| compound | space group | case | functional | shortest bond length of Pd at the dislocation core in the 0 charge state [Å] | q_Löwdin(Pd) at the dislocation core, defect charge q = 0 [e] | lowest-energy site to core center distance (q = 0) [Å] | Voronoi excess volume, before segregation, of its most favourable core site at charge 0 [%] |
|---|---|---|---|---|---|---|---|
| Si | Fd3̄m, No. 227 | interstitial Pd at the 30° Shockley partial, Burgers vector 1/6⟨112⟩, line along ⟨110⟩, glide plane (111), core structure: glide set, with its core atoms paired along the line, one defect per 15.4 Å of line | r²SCAN | 2.35 | 0.39 | 1.1 | 3.7 |